## triclinic K₂SiS₃ (space group P1̄, No. 2)
r2SCAN+rVV10 results
me*: 1.00 mₑ

## SrBiTaO6 (space group P-31c)
DFT (r2SCAN) results
me*: 0.68 mₑ

## monoclinic K₂Mo₂O₇ (space group C2/m, No. 12)
DFT (r2SCAN) results
me*: 9.00 mₑ

## Ba2SrWO6 (space group Fm-3m)
DFT (r2SCAN) results
me*: 0.82 mₑ

## orthorhombic Na₂ScCl₅ (space group Cmcm, No. 63)
r2SCAN+rVV10 results
me*: 3.80 mₑ

## monoclinic PaHfSe₄ (space group C2/m, No. 12)
r2SCAN+rVV10 results
me*: 0.99 mₑ

## tetragonal Li₂PuCl₆ (space group P4₂/mnm, No. 136)
DFT (r2SCAN) results
me*: 9.80 mₑ

## tetragonal Ba₄SrTe₅ (space group I4/mmm, No. 139)
r2SCAN+rVV10 results
me*: 0.40 mₑ

## trigonal LiBaScBr₆ (space group P3̄1c, No. 163)
r2SCAN+rVV10 results
me*: 15.00 mₑ

## C8H4Br3N (space group P21/c)
r2SCAN+rVV10 results
me*: 5.40 mₑ

## Sn3GeTe4 (space group R3m)
r2SCAN+rVV10 results
me*: 0.38 mₑ

## tetragonal RbGdF₄ (space group P4/mmm, No. 123)
DFT (r2SCAN) results
me*: 25.00 mₑ

## cubic K₄SrNp₃O₁₂ (space group Im3̄m, No. 229)
DFT (r2SCAN) results
me*: 3.00 mₑ

## monoclinic Sr₂AgGaF₈ (space group C2/m, No. 12)
DFT (r2SCAN) results
me*: 0.67 mₑ

## monoclinic Cu₂ZrSn₂S₅ (space group C2/m, No. 12)
DFT (r2SCAN) results
me*: 0.55 mₑ

## triclinic TlSeS₂ (space group P1, No. 1)
r2SCAN+rVV10 results
me*: 0.59 mₑ

## triclinic K₈(H₆TeO₆)(P₈O₂₄)·2H₂O (space group P1̄, No. 2)
DFT (r2SCAN) results
me*: 3.10 mₑ

## trigonal Sn₂Sb₂Se₅ (space group P3̄m1, No. 164)
r2SCAN+rVV10 results
me*: 0.23 mₑ

## C10H12MnO4P (space group P-1)
r2SCAN+rVV10 results
me*: 14.00 mₑ

## tetragonal Na₂InGaTe₄ (space group I4̄, No. 82)
r2SCAN+rVV10 results
me*: 0.25 mₑ

## RaCeCuS3 (space group Cmcm)
r2SCAN+rVV10 results
me*: 0.64 mₑ

## triclinic C₂₈H₂₀CuN₆O₈S₂ (space group P1̄, No. 2)
r2SCAN+rVV10 results
me*: 47.00 mₑ

## GdInI6 (space group C2)
r2SCAN+rVV10 results
me*: 1.50 mₑ

## triclinic C₂H₆N₂S (space group P1̄, No. 2)
r2SCAN+rVV10 results
me*: 3.10 mₑ